{"compound": "ordered MgTe0.75S0.25", "space_group": "P-43m", "method": "DFT-PBEsol", "total (electronic + ionic) dielectric constant": 8}
{"compound": "NiAs-type magnesium selenide", "method": "DFT-r2SCAN", "total (electronic + ionic) dielectric constant": 15}
{"compound": "RbKPdBr4", "space_group": "Pmmm", "system": "+3.38% shear strain between [001] and [100]", "method": "DFT-PBEsol", "remark": "doubtful", "total (electronic + ionic) dielectric constant": 6}
{"compound": "CaTlO6Br", "space_group": "P312", "system": "on the lattice of CaTlO6I", "method": "DFT-r2SCAN", "remark": "doubtful", "total (electronic + ionic) dielectric constant": 17}
{"compound": "ordered LiIn0.5Ga0.5Te2", "space_group": "I-4", "method": "DFT-r2SCAN", "total (electronic + ionic) dielectric constant": 9}
{"compound": "FrCu3S2", "space_group": "P-3m1", "method": "DFT-PBEsol", "total (electronic + ionic) dielectric constant": 7}
{"compound": "NiAs-type MgTe", "space_group": "P63/mmc", "system": "+1% biaxial strain in the (0001) plane", "method": "DFT-r2SCAN", "total (electronic + ionic) dielectric constant": 19, "measured": "unstrained MgTe (β, wurtzite, P63mc): static permittivity 6.1"}
{"compound": "TlGaCl5F", "space_group": "P1", "method": "DFT-PBEsol", "remark": "doubtful", "total (electronic + ionic) dielectric constant": 19}
{"compound": "RbHO", "space_group": "Cmc21", "method": "DFT-r2SCAN", "total (electronic + ionic) dielectric constant": 9}
{"compound": "Ag2CdSiS3Te", "space_group": "Cm", "method": "DFT-PBEsol", "remark": "doubtful", "total (electronic + ionic) dielectric constant": 11}
{"compound": "Ac2SeSBr2", "space_group": "P-4m2", "system": "+1.5% biaxial strain in the (001) plane, other dimensions held", "method": "DFT-r2SCAN", "total (electronic + ionic) dielectric constant": 14}
{"compound": "SrCa5Sb3At3", "space_group": "Cm", "system": "at 6 GPa", "method": "DFT-r2SCAN", "total (electronic + ionic) dielectric constant": 11}